{"formula": "glassy SnO2", "case": "reaction Sn-O + H2O → Sn-OH + H-O of one molecule with one Sn-O bond, local geometry of one site selected for a low transition state: Sn–O 1.93 Å, Sn–O–Sn 128°, 5 O nearest neighbours at the attacked Sn, 2 Sn at the leaving O", "xc": "rev-vdW-DF2 on r2SCAN+rVV10 geometries", "remark": "barely checked against measurements; a learned potential made the glass; probably about 0.2 eV too low, to judge by coupled cluster on molecules; the search is unsure in glasses with a metal; the attacked bond doesn't fully break", "E(TS) − E(free molecule) − E(empty glass) [eV]": -0.19}
{"formula": "NH2/NH-terminated β-Si3N4(0001) (6.0 NH2/nm², 6.0 NH/nm²)", "case": "etch step (*N)SiF3 + HCl(g) + NH3(g) → *NH + NH3(g) + SiClF3(g) (HCl breaking the last Si-N back bond, with NH3 as the proton's relay; once the site has reacted with 2 HF), simulation cell of 1.50 nm²", "xc": "RPBE//r2SCAN+rVV10", "remark": "r2SCAN+rVV10 missed its lab check on barriers; a higher saddle may lie on the way", "ΔETS vs. isolated reactants [eV]": 0.65, "ΔE‡_rev (adsorbed products → TS) [eV]": 1.28}